## Ag₃GaO₃ [R32]
MACE-MPA-0 (machine-learned potential) results
volume per atom: 16 Å3/atom

## MgGeN₂ [R3m]
PET-OMAD-S (machine-learned potential) results
remark: without LO-TO splitting
maximum zone-center phonon frequency (no LO-TO splitting): 811 cm-1

## RuSi [F4̄3m]
revPBE results
volume per atom: 19 Å3/atom

## MnFePt₆ [P4/mmm]
DFT-PBEsol results
magnetization M: 1.1 μ_B/atom